Calculated properties

[r2SCAN meta-GGA] monoclinic LaMg9Ag3 in #12: shear modulus = 25.8 GPa, Young's modulus = 66.3 GPa, Poisson ratio = 0.28, density = 3.99 g/cm³, hydrostatic bulk modulus = 50.8 GPa, universal anisotropy index = 1.0
[r2SCAN meta-GGA] tetragonal V2Fe2Co2GaAl in #115: shear modulus = 117 GPa, Young's modulus = 290 GPa, Poisson ratio = 0.23, density = 7.52 g/cm³, hydrostatic bulk modulus = 182 GPa, universal anisotropy index = 0.27
[r2SCAN meta-GGA] rhombohedral Sc4PtCu2Zn in #166: shear modulus = 47.5 GPa, Young's modulus = 124 GPa, Poisson ratio = 0.30, density = 6.72 g/cm³, hydrostatic bulk modulus = 103 GPa, universal anisotropy index = 0.43
[r2SCAN meta-GGA] rhombohedral Sr3(AsO4)2 in #166: shear modulus = 44.3 GPa, Young's modulus = 115 GPa, Poisson ratio = 0.29, density = 4.96 g/cm³, hydrostatic bulk modulus = 90.4 GPa, universal anisotropy index = 0.28
[r2SCAN meta-GGA] orthorhombic MgTa5Ir6 in #71: shear modulus = 129 GPa, Young's modulus = 335 GPa, Poisson ratio = 0.30, density = 18.4 g/cm³, hydrostatic bulk modulus = 272 GPa, universal anisotropy index = 0.28
[r2SCAN meta-GGA] orthorhombic CaNiAu in #74: shear modulus = 38.0 GPa, Young's modulus = 101 GPa, Poisson ratio = 0.33, density = 9.13 g/cm³, hydrostatic bulk modulus = 98.3 GPa, universal anisotropy index = 0.65
[r2SCAN meta-GGA] La3Rh7P2 in Cmmm: shear modulus = 51.5 GPa, Young's modulus = 138 GPa, Poisson ratio = 0.34, density = 9.20 g/cm³, hydrostatic bulk modulus = 146 GPa, universal anisotropy index = 0.20
[r2SCAN meta-GGA] tetragonal Mn3B2 in #127: shear modulus = 173 GPa, Young's modulus = 421 GPa, Poisson ratio = 0.22, density = 7.00 g/cm³, hydrostatic bulk modulus = 247 GPa, universal anisotropy index = 0.31
[r2SCAN meta-GGA] tetragonal YMg2Rh2 in #127: shear modulus = 45.4 GPa, Young's modulus = 118 GPa, Poisson ratio = 0.30, density = 6.35 g/cm³, hydrostatic bulk modulus = 95.4 GPa, universal anisotropy index = 0.10
[r2SCAN meta-GGA] trigonal CaY2Se3 in #164: shear modulus = 35.4 GPa, Young's modulus = 90.8 GPa, Poisson ratio = 0.28, density = 5.13 g/cm³, hydrostatic bulk modulus = 70.0 GPa, universal anisotropy index = 2.2
[r2SCAN+U] monoclinic K2Co(HPO3)2·2H2O in #12: shear modulus = 9.4 GPa, Young's modulus = 25.8 GPa, Poisson ratio = 0.37, density = 2.51 g/cm³, hydrostatic bulk modulus = 30.0 GPa, universal anisotropy index = 11
[r2SCAN meta-GGA] tetragonal NdBi2O4Br in #123: shear modulus = 37.3 GPa, Young's modulus = 95.0 GPa, Poisson ratio = 0.27, density = 8.06 g/cm³, hydrostatic bulk modulus = 63.0 GPa, universal anisotropy index = 1.7
[r2SCAN meta-GGA] rhombohedral Ni3Ga2Te2 in #166: shear modulus = 21.8 GPa, Young's modulus = 54.7 GPa, Poisson ratio = 0.26, density = 6.68 g/cm³, hydrostatic bulk modulus = 23.4 GPa, universal anisotropy index = 3.3
[r2SCAN+U] triclinic MgCr2O2(PO4)2 in #2: shear modulus = 85.6 GPa, Young's modulus = 208 GPa, Poisson ratio = 0.21, density = 3.59 g/cm³, hydrostatic bulk modulus = 119 GPa, universal anisotropy index = 0.55
[r2SCAN+rVV10] monoclinic Ta2Se3 in #12: shear modulus = 31.8 GPa, Young's modulus = 79.4 GPa, Poisson ratio = 0.25, density = 8.95 g/cm³, hydrostatic bulk modulus = 36.9 GPa, universal anisotropy index = 9.7; vs experiment: Ta2Se3 (Mo2S3 type, P21/m): density = 10.04 g/cm³ (X-ray density, X-ray diffraction)
[r2SCAN meta-GGA] tetragonal Ru2InSi in #123: shear modulus = 90.7 GPa, Young's modulus = 238 GPa, Poisson ratio = 0.31, density = 9.97 g/cm³, hydrostatic bulk modulus = 212 GPa, universal anisotropy index = 0.34
[r2SCAN meta-GGA] NiPd5Zn6 in Cmmm: shear modulus = 57.9 GPa, Young's modulus = 155 GPa, Poisson ratio = 0.34, density = 10 g/cm³, hydrostatic bulk modulus = 162 GPa, universal anisotropy index = 1.6
[r2SCAN meta-GGA] rhombohedral La3Pd2Pt7 in #166: shear modulus = 52.9 GPa, Young's modulus = 143 GPa, Poisson ratio = 0.35, density = 14.3 g/cm³, hydrostatic bulk modulus = 160 GPa, universal anisotropy index = 0.41
[r2SCAN meta-GGA] rhombohedral AgAuZn6 in #148: shear modulus = 35.9 GPa, Young's modulus = 96.2 GPa, Poisson ratio = 0.34, density = 9.57 g/cm³, hydrostatic bulk modulus = 101 GPa, universal anisotropy index = 0.34
[r2SCAN+rVV10] triclinic C10H24Cl4CuN4S2 in #2: shear modulus = 7.9 GPa, Young's modulus = 20.5 GPa, Poisson ratio = 0.30, density = 1.71 g/cm³, hydrostatic bulk modulus = 13.9 GPa, universal anisotropy index = 9.2
[r2SCAN meta-GGA] YPdCu4 in P-6m2: shear modulus = 45.5 GPa, Young's modulus = 122 GPa, Poisson ratio = 0.34, density = 8.19 g/cm³, hydrostatic bulk modulus = 129 GPa, universal anisotropy index = 0.16
[r2SCAN+rVV10] orthorhombic Sr3Ga2P4 in #58: shear modulus = 34.0 GPa, Young's modulus = 83.8 GPa, Poisson ratio = 0.23, density = 3.92 g/cm³, hydrostatic bulk modulus = 48.5 GPa, universal anisotropy index = 0.98; vs experiment: Sr3Ga2P4 (monoclinic, C2/c): density = 3.931 g/cm³ (single crystal, 200 K, X-ray density)
[r2SCAN meta-GGA] tetragonal V5Mo4Au in #123: shear modulus = 72.5 GPa, Young's modulus = 195 GPa, Poisson ratio = 0.35, density = 9.48 g/cm³, hydrostatic bulk modulus = 213 GPa, universal anisotropy index = 0.50
[r2SCAN meta-GGA] triclinic AgGa5Al2 in #1: shear modulus = 22.1 GPa, Young's modulus = 59.9 GPa, Poisson ratio = 0.36, density = 5.99 g/cm³, hydrostatic bulk modulus = 67.7 GPa, universal anisotropy index = 0.40